crystal  space group  system  theory  result
(11-20)-oriented GaInAs2 surface  P3m1  thickness t = 6.2 Å  r2SCAN  mean NN distance 2.487 Å; slab thickness d between the centres of the outermost atoms 4.753 Å; separation of the closest pair of atoms 2.411 Å
(100)-oriented TiHfN surface  Cmmm  thickness t = 10.4 Å  PBEsol  density of electronic states g(E) within roughly 0.2 eV on either side of the Fermi level 0.662 states/eV per atom
AlGa3N4  P3m1  neutral N vacancy (site 3 of 4), 32-atom cell, from the pure elements  r2SCAN  defect formation enthalpy ΔHf 4.0 eV
(10-10)-oriented In6PN5 surface  P31m  thickness t = 10.9 Å  r2SCAN  electron affinity (EA) 4.5 eV